Computed values

Sn2Te5 (010) in C2/m, 8.6 Å thick by DFT-r2SCAN -> IP 4.9 eV
Sn3S4Se2 in R3, freestanding sheet, 2 ML by rVV10 (remark: doubtful) -> IP 6.3 eV
CoCl3, neutral Co vacancy defect in a sheet, supercell of 32 atoms by DFT-PBEsol (remark: doubtful) -> IP 6.7 eV
ordered InCl0.6I0.4 (100) in C2/m, 6.3 Å thick by DFT-r2SCAN -> IP 5.0 eV
δ-Y4Zr3O12 (0001), 8.8 Å thick by DFT-PBEsol -> IP 6.8 eV
ordered Cs0.5Rb0.5Au (110) in Amm2, 12.1 Å thick by N12 -> IP 2.5 eV
Mg2AgInSe4 in Cm, (010) surface, 4.3 Å film by BLYP -> IP 5.3 eV
Y2ScN3 (11-20) in P-3m1, 10.0 Å thick by SOGGA -> IP 3.0 eV
K2LiScCl6 (100) in I4/m, 6.9 Å thick by DFT-HSE06 -> IP 7.3 eV
In4AlP5 in I-4m2, (100) surface, 4.1 Å film by HSEsol -> IP 5.9 eV
ordered Sr0.8Ca0.2O (001) in I4/m, 5.1 Å thick by DFT-PBEsol -> IP 3.5 eV
HgTlCl (100) in P4/nmm, 8.7 Å thick by r²SCAN+SOC -> IP 5.3 eV
Ca2LaBiO6 in R-3, (11-20) surface, 12.0 Å film by SOGGA -> IP 5.5 eV
RbSnInCl6 (11-20) in P312, 10.6 Å thick by DFT-PBEsol -> IP 6.7 eV
YAlO3 (010) in Pmc21, 11.3 Å thick by r²SCAN+D3(BJ)-ATM -> IP 6.4 eV
TlHCl2 in P21/m, sheet, 1 layer by DFT (LDA) -> IP 6.7 eV